{"formula": "amorphous indium zinc oxide with an atomic In:Zn ratio of 5:1", "case": "O atom (bonded to 3 In and 1 Zn; 3.29 Å from the defect) at interstitial H (charge -1; as a hydroxyl; nearest metals In at 2.6 Å, In at 2.8 Å, In at 2.8 Å, In at 2.8 Å and In at 2.8 Å)", "xc": "LAK on r2SCAN geometries", "remark": "such values missed their lab check; a learned potential made the glass; it may ionize in a larger cell; metals trap two of the electrons, and in HSE06 such forms are almost never as stable as charge +1; includes a lasting rearrangement of the glass", "¹⁷O C_Q [MHz]": 2.56}
{"formula": "amorphous Ga-Zn oxide (Ga:Zn = 1:2)", "case": "O atom (bonded to 1 Ga and 3 Zn; 2.87 Å from the defect) at an O vacancy holding one H (charge +1; as H on metal; the missing O was bonded to 1 Ga and 3 Zn; nearest metals Ga at 1.8 Å, Zn at 2.0 Å, Zn at 2.3 Å, Zn at 3.1 Å and Ga at 3.4 Å)", "xc": "HSE06 on r2SCAN geometries", "remark": "such values missed their lab check; a learned potential made the glass; includes a lasting rearrangement of the glass", "¹⁷O C_Q [MHz]": -3.04}
{"formula": "amorphous indium zinc oxide with an atomic In:Zn ratio of 1:3", "case": "O atom (neighbours Zn at 1.93 Å (which has 4 O), Zn at 2.03 Å (4 O), Zn at 2.11 Å (4 O), In at 2.15 Å (5 O); 2.37 Å from the defect) at an O vacancy with one H 3.5 Å away (charge -1; as H on metal; the missing O was bonded to 1 In and 3 Zn; the metals nearest to the vacant site are Zn at 1.5 Å, Zn at 2.0 Å, Zn at 2.1 Å, In at 2.1 Å and In at 3.5 Å)", "xc": "LAK on r2SCAN geometries", "remark": "such values missed their lab check; a learned potential made the glass; it may ionize in a larger cell; metals trap two of the electrons, and in HSE06 such forms are almost never as stable as charge +1; the sign means little, as η is near 1", "¹⁷O C_Q [MHz]": 2.72, "quadrupolar asymmetry": 0.86}
{"formula": "amorphous multicomponent oxide with In, Ga and Zn cations in a mole ratio of 3:2:1", "case": "O atom (bonded to 3 In at 2.08 to 2.15 Å), defect-free, melt-quenched sample 6", "xc": "r2SCAN with semicore states", "remark": "such values missed their lab check; a learned potential made the glass", "¹⁷O C_Q [MHz]": 5.03}
{"formula": "a-In2O3", "case": "O atom (bonded to 4 In at 2.11 to 2.64 Å), defect-free, melt-quenched sample 5", "xc": "LAK on r2SCAN geometries", "remark": "such values missed their lab check; a learned potential made the glass", "¹⁷O C_Q [MHz]": 1.93}
{"formula": "amorphous multicomponent oxide with In, Ga and Zn cations in a mole ratio of 2:1:3", "case": "O atom (bonded to 2 In and 1 Zn at 1.98 to 2.15 Å), defect-free, melt-quenched sample 4", "xc": "r2SCAN with semicore states", "remark": "such values missed their lab check; a learned potential made the glass", "¹⁷O C_Q [MHz]": -3.58}
{"formula": "amorphous In-Ga oxide (In:Ga = 1:5)", "case": "O atom (bonded to 1 In and 2 Ga; 3.36 Å from the defect) at interstitial H (charge -1; as a hydroxyl; nearest metals Ga at 2.5 Å, Ga at 2.5 Å, Ga at 2.6 Å, Ga at 2.6 Å and Ga at 2.9 Å)", "xc": "HSE06 on r2SCAN geometries", "remark": "such values missed their lab check; a learned potential made the glass; metals trap two of the electrons, and in HSE06 such forms are almost never as stable as charge +1; includes a lasting rearrangement of the glass", "¹⁷O C_Q [MHz]": 5.03}
{"formula": "amorphous indium gallium oxide with an atomic In:Ga ratio of 2:1", "case": "O atom (neighbours Ga at 1.88 Å (which has 5 O), Ga at 1.98 Å (6 O), In at 2.18 Å (5 O), In at 2.50 Å (4 O); 2.75 Å from the defect) at an O vacancy (charge 0; the missing O was bonded to 4 In; nearest metals In at 1.6 Å, In at 2.2 Å, In at 2.2 Å, In at 2.6 Å and In at 3.6 Å)", "xc": "HSE06 on r2SCAN geometries", "remark": "such values missed their lab check; a learned potential made the glass", "¹⁷O C_Q [MHz]": 3.76, "quadrupolar asymmetry": 0.89}
{"formula": "amorphous indium gallium oxide with an atomic In:Ga ratio of 1:1", "case": "O atom (bonded to 1 In and 2 Ga; 3.90 Å from the defect) at an O vacancy holding one H (charge -1; as H on metal; the missing O was bonded to 2 In and 1 Ga; nearest metals Ga at 1.5 Å, In at 1.8 Å, In at 2.3 Å, Ga at 3.0 Å and Ga at 3.3 Å)", "xc": "r2SCAN", "remark": "such values missed their lab check; a learned potential made the glass; it may ionize in a larger cell; metals trap two of the electrons, and in HSE06 such forms are almost never as stable as charge +1", "¹⁷O C_Q [MHz]": 5.87, "quadrupolar asymmetry": 0.31}
{"formula": "amorphous In-Ga-Zn oxide (In:Ga:Zn = 3:1:1)", "case": "O atom (bonded to 2 In and 2 Ga; 4.00 Å from the defect) at an O vacancy holding one H (charge -1; as H on metal; the missing O was bonded to 2 In and 2 Zn; nearest metals Zn at 1.7 Å, Zn at 1.9 Å, In at 2.4 Å, Zn at 2.5 Å and Ga at 3.2 Å)", "xc": "LAK on r2SCAN geometries", "remark": "such values missed their lab check; a learned potential made the glass; it may ionize in a larger cell; metals trap two of the electrons, and in HSE06 such forms are almost never as stable as charge +1; includes a lasting rearrangement of the glass", "¹⁷O C_Q [MHz]": -1.90}
{"formula": "amorphous multicomponent oxide with In, Ga and Zn cations in a mole ratio of 10:1:1", "case": "O atom (bonded to 4 In; 2.58 Å from the defect) at interstitial H (charge +1; as a hydroxyl; nearest metals In at 2.5 Å, In at 2.6 Å, In at 2.6 Å, In at 2.8 Å and In at 3.1 Å)", "xc": "LAK on r2SCAN geometries", "remark": "such values missed their lab check; a learned potential made the glass; includes a lasting rearrangement of the glass", "¹⁷O C_Q [MHz]": -2.12}
{"formula": "amorphous multicomponent oxide with In, Ga and Zn cations in a mole ratio of 2:3:1", "case": "O atom (bonded to 2 In and 1 Zn; 3.65 Å from the defect) at interstitial H (charge -1; as H on metal; nearest metals In at 1.9 Å, In at 2.0 Å, Ga at 2.7 Å, In at 3.1 Å and Zn at 3.2 Å)", "xc": "LAK on r2SCAN geometries", "remark": "such values missed their lab check; a learned potential made the glass; usually not the lowest form at this charge; includes a lasting rearrangement of the glass", "¹⁷O C_Q [MHz]": 2.95}
{"formula": "amorphous gallium zinc oxide with an atomic Ga:Zn ratio of 2:1", "case": "O atom (bonded to 2 Ga and 2 Zn at 1.87 to 2.37 Å), defect-free, melt-quenched sample 8", "xc": "LAK on r2SCAN geometries", "remark": "such values missed their lab check; a learned potential made the glass", "¹⁷O C_Q [MHz]": 3.74}
{"formula": "amorphous gallium zinc oxide with an atomic Ga:Zn ratio of 1:5", "case": "O atom (bonded to 4 Zn at 1.93 to 2.22 Å), defect-free, melt-quenched sample 5", "xc": "r2SCAN with semicore states", "remark": "such values missed their lab check; a learned potential made the glass", "¹⁷O C_Q [MHz]": -2.56}
{"formula": "amorphous In-Ga-Zn oxide (In:Ga:Zn = 1:3:6)", "case": "O atom (bonded to 2 Ga and 2 Zn; 3.07 Å from the defect) at an O vacancy holding one H (charge -1; as H on metal; the missing O was bonded to 2 Ga and 1 Zn; nearest metals Ga at 1.7 Å, Zn at 1.9 Å, Ga at 2.5 Å, Zn at 3.2 Å and Ga at 3.3 Å)", "xc": "HSE06 on r2SCAN geometries", "remark": "such values missed their lab check; a learned potential made the glass; it may ionize in a larger cell; metals trap two of the electrons, and in HSE06 such forms are almost never as stable as charge +1", "¹⁷O C_Q [MHz]": 2.75}
{"formula": "amorphous indium zinc oxide with an atomic In:Zn ratio of 1:5", "case": "O atom (bonded to 1 In and 3 Zn; 2.70 Å from the defect) at interstitial H (charge +1; as a hydroxyl; nearest metals Zn at 2.4 Å, Zn at 2.4 Å, Zn at 2.5 Å, In at 2.7 Å and Zn at 2.7 Å)", "xc": "r2SCAN", "remark": "such values missed their lab check; a learned potential made the glass", "¹⁷O C_Q [MHz]": -2.46, "quadrupolar asymmetry": 0.69}
{"formula": "amorphous indium gallium oxide with an atomic In:Ga ratio of 3:1", "case": "O atom (bonded to 3 In and 1 Ga; 3.28 Å from the defect) at an O vacancy (charge 0; the missing O was bonded to 2 In and 1 Ga; nearest metals In at 1.9 Å, In at 2.1 Å, Ga at 2.1 Å, In at 3.4 Å and In at 3.5 Å)", "xc": "HSE06 on r2SCAN geometries", "remark": "such values missed their lab check; a learned potential made the glass; it may ionize in a larger cell", "¹⁷O C_Q [MHz]": -3.00}
{"formula": "amorphous InGaZnO4 cooled from the melt at 3 K/ps", "case": "O atom (neighbours Ga at 1.77 Å (which has 3 O), Ga at 1.83 Å (4 O), Zn at 2.08 Å (5 O); 3.12 Å from the defect) at an O vacancy (charge +2; the missing O was bonded to 1 In, 1 Ga and 1 Zn; nearest metals In at 2.1 Å, Ga at 2.4 Å, Zn at 2.7 Å, Ga at 3.6 Å and Ga at 3.7 Å)", "xc": "LAK on r2SCAN geometries", "remark": "such values missed their lab check; a learned potential made the glass; includes a lasting rearrangement of the glass", "¹⁷O C_Q [MHz]": 5.63, "quadrupolar asymmetry": 0.59}
{"formula": "amorphous multicomponent oxide with In, Ga and Zn cations in a mole ratio of 3:1:2", "case": "O atom (bonded to 3 In and 1 Zn; 2.50 Å from the defect) at an O vacancy holding two H (charge +2; as one H on metal and a hydroxyl; the missing O was bonded to 1 In and 2 Zn; nearest metals Zn at 1.9 Å, Zn at 2.0 Å, In at 2.1 Å, In at 3.3 Å and Ga at 3.4 Å)", "xc": "LAK on r2SCAN geometries", "remark": "such values missed their lab check; a learned potential made the glass", "¹⁷O C_Q [MHz]": 2.64}
{"formula": "a-Ga2O3", "case": "O atom (bonded to 3 Ga; 3.93 Å from the defect) at interstitial H (charge -1; as a hydroxyl; nearest metals Ga at 2.4 Å, Ga at 2.5 Å, Ga at 2.8 Å, Ga at 3.0 Å and Ga at 3.0 Å)", "xc": "r2SCAN", "remark": "such values missed their lab check; a learned potential made the glass; metals trap two of the electrons; includes a lasting rearrangement of the glass", "¹⁷O C_Q [MHz]": 4.82, "quadrupolar asymmetry": 0.88}
{"formula": "amorphous In-Zn oxide (In:Zn = 1:2)", "case": "O atom (bonded to 2 In and 2 Zn; 2.94 Å from the defect) at an O vacancy (charge +2; the missing O was bonded to 2 In and 2 Zn; nearest metals Zn at 2.2 Å, In at 2.5 Å, Zn at 2.6 Å, In at 2.6 Å and Zn at 3.3 Å)", "xc": "HSE06 on r2SCAN geometries", "remark": "such values missed their lab check; a learned potential made the glass", "¹⁷O C_Q [MHz]": 2.58}
{"formula": "amorphous gallium zinc oxide with an atomic Ga:Zn ratio of 5:1", "case": "O atom (bonded to 3 Ga; 2.77 Å from the defect) at an O vacancy (charge +2; the missing O was bonded to 3 Ga; nearest metals Ga at 2.6 Å, Ga at 2.7 Å, Ga at 2.8 Å, Ga at 3.0 Å and Ga at 3.4 Å)", "xc": "LAK on r2SCAN geometries", "remark": "such values missed their lab check; a learned potential made the glass", "¹⁷O C_Q [MHz]": 5.71}
{"formula": "amorphous multicomponent oxide with In, Ga and Zn cations in a mole ratio of 1:4:1", "case": "O atom (bonded to 1 In and 2 Ga; to 2 In and 2 Ga without the defect; 2.46 Å from the defect) at an O vacancy (charge 0; the missing O was bonded to 1 In, 2 Ga and 1 Zn; nearest metals Ga at 1.5 Å, Zn at 1.8 Å, In at 2.3 Å, Ga at 2.8 Å and Zn at 3.1 Å)", "xc": "LAK on r2SCAN geometries", "remark": "such values missed their lab check; a learned potential made the glass", "¹⁷O C_Q [MHz]": 4.26}
{"formula": "amorphous multicomponent oxide with In, Ga and Zn cations in a mole ratio of 5:1:6", "case": "O atom (bonded to 3 In and 1 Zn; 2.62 Å from the defect) at interstitial H (charge +1; as a hydroxyl; nearest metals Zn at 2.4 Å, Zn at 2.4 Å, In at 2.6 Å, Ga at 2.7 Å and In at 2.9 Å)", "xc": "LAK on r2SCAN geometries", "remark": "such values missed their lab check; a learned potential made the glass", "¹⁷O C_Q [MHz]": 1.86}
{"formula": "amorphous multicomponent oxide with In, Ga and Zn cations in a mole ratio of 4:1:1", "case": "O atom (bonded to 2 In, 1 Ga and 1 Zn; 3.98 Å from the defect) at an O vacancy holding one H (charge -1; as H on metal; the missing O was bonded to 4 In; nearest metals In at 1.8 Å, In at 2.1 Å, In at 2.5 Å, In at 2.5 Å and Ga at 3.4 Å)", "xc": "LAK on r2SCAN geometries", "remark": "such values missed their lab check; a learned potential made the glass; it may ionize in a larger cell; metals trap two of the electrons, and in HSE06 such forms are almost never as stable as charge +1", "¹⁷O C_Q [MHz]": 3.32}
{"formula": "amorphous multicomponent oxide with In, Ga and Zn cations in a mole ratio of 1:2:1", "case": "O atom (bonded to 3 Ga; 2.21 Å from the defect) at interstitial H (charge -1; as a hydroxyl; nearest metals In at 2.7 Å, In at 2.9 Å, Ga at 3.1 Å, Ga at 3.2 Å and In at 3.2 Å)", "xc": "LAK on r2SCAN geometries", "remark": "such values missed their lab check; a learned potential made the glass; metals trap two of the electrons, and in HSE06 such forms are almost never as stable as charge +1; includes a lasting rearrangement of the glass", "¹⁷O C_Q [MHz]": 4.53}
{"formula": "amorphous multicomponent oxide with In, Ga and Zn cations in a mole ratio of 2:1:1", "case": "O atom (bonded to 1 In, 2 Ga and 1 Zn; to 2 In and 2 Ga without the defect; 2.81 Å from the defect) at two interstitial H from a split H2 (charge 0; as one H on metal and a hydroxyl; the metals nearest to either H are In at 1.7 Å, Zn at 2.5 Å, Ga at 2.6 Å, In at 2.6 Å and Ga at 3.0 Å)", "xc": "r2SCAN", "remark": "such values missed their lab check; a learned potential made the glass; the structure isn't a minimum in HSE06", "¹⁷O C_Q [MHz]": 3.52, "quadrupolar asymmetry": 0.44}
{"formula": "amorphous multicomponent oxide with In, Ga and Zn cations in a mole ratio of 1:1:2", "case": "O atom (of a hydroxyl; neighbours Ga at 1.93 Å (which has 4 O), Zn at 2.06 Å (4 O), In at 2.31 Å (6 O); H at 0.982 Å; 0.98 Å from the defect) at interstitial H (charge +1; as a hydroxyl; nearest metals Ga at 2.4 Å, Zn at 2.5 Å, Ga at 2.7 Å, Zn at 2.8 Å and In at 2.9 Å)", "xc": "r2SCAN", "remark": "such values missed their lab check; a learned potential made the glass", "¹⁷O C_Q [MHz]": -5.79, "quadrupolar asymmetry": 0.10}
{"formula": "amorphous indium zinc oxide with an atomic In:Zn ratio of 2:1", "case": "O atom (bonded to 4 In and 1 Zn at 2.08 to 2.43 Å), defect-free, melt-quenched sample 4", "xc": "r2SCAN with semicore states", "remark": "such values missed their lab check; a learned potential made the glass; the sign means little, as η is near 1", "¹⁷O C_Q [MHz]": 1.84}
{"formula": "amorphous multicomponent oxide with In, Ga and Zn cations in a mole ratio of 1:1:4", "case": "O atom (bonded to 4 Zn; 3.71 Å from the defect) at an O vacancy holding one H (charge +1; as H on metal; the missing O was bonded to 1 Ga and 2 Zn; nearest metals Ga at 1.8 Å, Zn at 2.1 Å, Zn at 2.8 Å, Zn at 3.2 Å and Zn at 3.3 Å)", "xc": "LAK on r2SCAN geometries", "remark": "such values missed their lab check; a learned potential made the glass", "¹⁷O C_Q [MHz]": -2.06}